Computed values

formula  symmetry  case  theory  remark  result
hydroxylated wurtzite ZnO(10-10), with 3.0 terminal OH, 3.0 bridging OH and 3.0 H2O per nm²  -  surface O atom (bonded to H and Zn, and to Zr of the adsorbate; donating an H bond to O; level with the adsorbate-free surface's top heavy atom) beside the adsorbed product of the step O-H* + Zr(NMe2)4 → O-Zr(NMe2)3* + HNMe2, coverage 0.75 per nm²  r2SCAN ΔSCF on r2SCAN+rVV10 geometries  its lab check passed, but had no case like this; the product may have lower forms  O 1s binding energy (referenced to the vacuum level of the adsorbate-free surface, calibrated to one measured line) 535.46 eV; ΔBE(O 1s) vs. the substrate peak 0.51 eV; O 1s BE shift from the substrate line (initial-state part only) -0.37 eV; final-state contribution to the O 1s core-level shift relative to the substrate peak 0.88 eV
gas-phase oxidative-addition pathway from RhH(CO)₃ + CH₃OH to RhH₂(CH₃O)(CO)₃  -  -  transition-state theory with Eckart tunneling on CCSD(T)//ωB97X-D3(BJ)  the same calculation in ωB97M-V missed its lab check on rates; may be far slower at low pressure; its basis overbinds saddles with such heavy atoms, so the barrier is probably too low  log₁₀ of the rate coefficient in cm³ molecule⁻¹ s⁻¹ at 100 °C in the high-pressure limit -34.3; log₁₀ of the rate coefficient in cm³ molecule⁻¹ s⁻¹ at 200 °C in the high-pressure limit -30.2; log₁₀ of the rate coefficient in cm³ molecule⁻¹ s⁻¹ at 300 °C in the high-pressure limit -27.4; log₁₀ of the rate coefficient in cm³ molecule⁻¹ s⁻¹ at 400 °C in the high-pressure limit -25.4
HfN  Fm3̄m  Cd atom occupying a Hf lattice site  r2SCAN  not checked against measurements  dissolution energy of Cd with elemental bulk Cd and Hf as reference states 4.30 eV
BP/MoSSe heterobilayer (BP above, MoSSe ordered Se–Mo–S bottom to top) in the AbA Ca stacking  -  site order bottom to top, uppercase = anion, coherently strained layers  HSE06 on r2SCAN+rVV10 geometries  not checked against measurements  VBM at K relative to the vacuum level above -5.500 eV; wavefunction weight on layer 1 from the bottom at the valence band edge E_v 4 %; wavefunction weight on layer 2 from the bottom at the valence band edge E_v 96 %; CBM energy at the K point referenced to the top-surface vacuum level -4.153 eV; share of the CBM partial charge density in layer 1 from the bottom 100 %; share of the CBM partial charge density in layer 2 from the bottom 0.00 %
surface-fluorinated monoclinic HfO₂(001) bearing 7.6 bridging fluorine atoms per square nanometer  -  surface Hf atom (bonded to 4 O and 2 F, and to N of the adsorbate; 0.9 Å below the adsorbate-free surface's top heavy atom; one of 2 alike) beside intact adsorbed Hf(NMe2)4, coverage 0.95 × 10¹⁴ cm⁻²  HSE06 ΔSCF on r2SCAN+rVV10 geometries  its lab check passed, but had no case like this; one of several forms of this termination; the surface is metastable, as it has a lower form; less sure for a transition metal in a compound  ΔBE(Hf 4f7/2) vs. the substrate peak -0.06 eV
a-In–Ga–Zn–O with cation ratio In:Ga:Zn = 5:1:6  -  H atom (neighbours Zn at 1.74 Å (which has 3 O), In at 2.00 Å (4 O); nearest O at 2.73 and 2.74 Å) at an O vacancy holding one H (charge +1; as H on metal; the missing O was bonded to 3 In and 1 Zn; nearest metals Zn at 2.0 Å, In at 2.3 Å, In at 2.4 Å, In at 2.8 Å and In at 2.8 Å)  HSE06 on r2SCAN geometries  such values missed their lab check, which had only other elements; a learned potential made the glass  ²H QCC (C_Q) 0.033 MHz; quadrupolar asymmetry 0.83
a-Ga-Zn-O (cation ratio Ga:Zn = 1:5)  -  Zn atom (bonded to 4 O at 1.95 to 2.07 Å), quenched sample no. 6, free of defects  HSE06 on r2SCAN geometries  such values missed their lab check; a learned potential made the glass  ⁶⁷Zn quadrupolar coupling constant C_Q 17.1 MHz
O vacancy holding one H in amorphous Sn-Zn oxide (Sn:Zn = 1:2)  -  12 potential electron traps sampled, Fermi level at the conduction band bottom  DD-PBE0  a learned potential made the glass; not checked against measurements  proportion of sites with equilibrium charge state +1 75 %; proportion of sites with equilibrium charge state -1 25 %
Hf₂Si₂O₅N₂ (amorphous)  -  one H2O molecule, bottleneck geometry for a single cell: centre to nearest atom of the empty glass 1.69 Å, shortest guest–glass separation H···O 1.40 Å  transition-state theory on r2SCAN+rVV10  not checked against measurements; a learned potential made the glass; bonds of the glass change; may hold only below about 10^-5 Pa; for the intact gas, which may also react with the glass; the gas reacts beyond the saddle; a lower path may be missing; uncertain by an order of magnitude or more; a real film may be far more permeable  cell-specific log10 permeability (mol/(m s Pa), dilute gas, T = 25 °C) -63.6
C  Fd-3m  Be on C's site next to S on C's site, charge -1, spin 1/2, about Cs symmetry, nucleus: S with 3 C at 1.70 to 1.78 Å and 1 Be at 1.76 Å, part of the defect and with the most spin  PBEsol on HSE06 geometries  -  ³³S quadrupolar coupling constant C_Q 25.0 MHz; spin density integrated over the atom's Voronoi cell 0.212 electrons
Si(100)-(2×1), with one Cl on each dimer atom  -  one impact of a neutral 25 eV Ne atom, incident along the normal, on a line that passes 1.91 Å from Si 1.2 Å below the top and 0.14 Å from Si 2.5 Å below the top, slab at 0 K, depths below the host's highest atom, negative above it  r2SCAN molecular dynamics  the slab is thin for this impact; one trajectory, not a mean  projectile depth at 26.2 fs 0.04 Å; projectile depth at 30.7 fs 0.68 Å; projectile depth at 37.3 fs 1.40 Å; projectile depth at 61.6 fs 1.01 Å; projectile depth at 120.2 fs -0.76 Å; projectile depth at 225.2 fs -2.32 Å
transition state for gas-phase abstraction from Si(CH₃)₄ by atomic oxygen to give Si(CH₂)(CH₃)₃ and OH  -  along the triplet reaction path  ωB97X-D3(BJ)  -  magnitude of the imaginary wavenumber 1500 1/cm; Hirshfeld charge of the first reactant fragment 0.14 e; N_α − N_β on the first reactant fragment 0.55